DFT results

r²SCAN+rVV10 run on trigonal InSb₂Se₃ (0001) surface [P-3m1, no. 164], Se-terminated, with In beneath finished: surface energy = 0.14 J/m2
r2SCAN meta-GGA run on tetragonal CuNiHfSi₂ (001) surface [I-4m2, no. 119], terminated by a half layer of NiCu, with Si beneath finished: surface energy = 2.39 J/m2
r2SCAN meta-GGA run on Ba10Al3Ge7 [P63/mcm], (10-11) surface, ending in Ba over AlGe and Ba finished: surface energy = 0.68 J/m2
r2SCAN meta-GGA run on wurtzite BeTe (10-10) surface, BeTe-terminated, with BeTe beneath finished: surface energy = 0.40 J/m2
r2SCAN meta-GGA run on Y3Ni6Ga2 [Im-3m], (211) surface, ending in half a plane of Ga over Y finished: surface energy = 1.72 J/m2
r²SCAN+rVV10 run on 1T-VS2 [P-3m1], (01-13) surface, ending in S over V finished: surface energy = 0.36 J/m2
r2SCAN meta-GGA run on rhombohedral Ir₂RhY₄ (10-11) surface [R-3m, no. 166], Y-terminated, with Ir, Y and Rh beneath finished: surface energy = 1.46 J/m2
r2SCAN meta-GGA run on orthorhombic Nb₂Mg₃O₈ (001) surface [Cmce, no. 64], terminated by a half layer of Mg₂O₂, with O, Nb, MgO₄, Nb, O and Mg₂O₂ beneath finished: surface energy = 1.37 J/m2
r2SCAN meta-GGA run on monoclinic CaP₂O₆ (011) surface [P2₁/c, no. 14], O-terminated, with O (out of CaO), Ca, Ca (out of CaO), PO₃, 2 O, P and 3 O beneath finished: surface energy = 0.76 J/m2
r2SCAN meta-GGA run on ZrMnRh2 [P4/mmm], (001) surface, ending in half a plane of ZrMn over 2 Rh finished: surface energy = 2.40 J/m2
r2SCAN meta-GGA run on tetragonal Fe₂ErGe₂ (103) surface [I4/mmm, no. 139], Fe-terminated, with Ge beneath finished: surface energy = 1.26 J/m2
r2SCAN meta-GGA run on monoclinic CuRhS₂O₈ (110) surface [C2/m, no. 12], O-terminated, with S and 3 O beneath finished: surface energy = 0.57 J/m2
r2SCAN meta-GGA run on monoclinic CrCuCaS₃ (10-1) surface [P2₁/m, no. 11], Ca-terminated, with S beneath finished: surface energy = 0.79 J/m2
r2SCAN meta-GGA run on NiPdSi2 [P21/m], (011) surface, ending in 2 Si over NiPd finished: surface energy = 1.42 J/m2
r2SCAN meta-GGA run on Co3InSnS2 [R-3m], (01-15) surface, ending in half a plane of CoSn over S finished: surface energy = 1.05 J/m2
r2SCAN meta-GGA run on Nb2RhAl3 [P63/mmc], (10-10) surface, ending in Nb2Al over 2 Al finished: surface energy = 1.98 J/m2
r2SCAN meta-GGA run on ZrTaC2 [R-3m], (0001) surface, ending in half a plane of Zr over C finished: surface energy = 3.68 J/m2
r2SCAN meta-GGA run on orthorhombic La₃CS₂ (010) surface [Fddd, no. 70], La-terminated, with LaCS₂ beneath finished: surface energy = 0.63 J/m2
r2SCAN meta-GGA run on LaCu [Pnma], (100) surface, ending in La over Cu finished: surface energy = 1.01 J/m2
r²SCAN+U run on rhombohedral GaCrB₂O₆ (10-14) surface [R-3, no. 148], terminated by 2 O, with GaCrB₂O₂ beneath finished: surface energy = 1.05 J/m2
r2SCAN meta-GGA run on Cr3IrN [Pm-3m], (110) surface, ending in half a plane of Cr over CrIrN finished: surface energy = 2.51 J/m2
r2SCAN meta-GGA run on monoclinic Sn₂BaO₃ (010) surface [C2/c, no. 15], terminated by 2 Sn, with 2 O beneath finished: surface energy = 0.76 J/m2
r2SCAN meta-GGA run on monoclinic CuTh₂P₃O₁₂ (100) surface [C2/c, no. 15], terminated by a half layer of O, with P beneath finished: surface energy = 1.06 J/m2
r2SCAN meta-GGA run on orthorhombic Ti₂LaO₅ (011) surface [Pmmn, no. 59], O-terminated, with La beneath finished: surface energy = 1.34 J/m2
r²SCAN+rVV10 run on orthorhombic MoK₂OCl₅ (011) surface [Pnma, no. 62], KCl-terminated, with Cl and OCl beneath finished: surface energy = 0.17 J/m2
r2SCAN meta-GGA run on cubic Al₃Ti (110) surface, terminated by a half layer of Al, with TiAl beneath finished: surface energy = 1.54 J/m2
r2SCAN meta-GGA run on Bi4Ta2O11 [P-1], (001) surface, ending in half a plane of O over O finished: surface energy = 0.53 J/m2
r2SCAN meta-GGA run on orthorhombic PdEu₂H₄ (100) surface [Pnma, no. 62], terminated by a half layer of Eu₂H₂, with Eu, 3 H, Pd, Pd, 3 H, Eu and Eu₂H₂ beneath (remark: The ionisation energy lies outside the usual range, so it may be wrong) finished: surface energy = 0.81 J/m2
r²SCAN+rVV10 run on rhombohedral Sb₂Te₂S (01-111) surface [R-3m, no. 166], Te-terminated, with Sb beneath finished: surface energy = 0.30 J/m2
r2SCAN meta-GGA run on ullmannite-type IrSbSe (110) surface, Se-terminated, with Ir₂SbSe beneath finished: surface energy = 1.50 J/m2
r2SCAN meta-GGA run on rhombohedral Pt₄La₃ (14-50) surface [R-3, no. 148], Pt-terminated, with La beneath finished: surface energy = 0.95 J/m2
r2SCAN meta-GGA run on monoclinic Al₄ZnO₇ (201) surface [C2/c, no. 15], Al-terminated, with O, Al and 2 O beneath finished: surface energy = 1.28 J/m2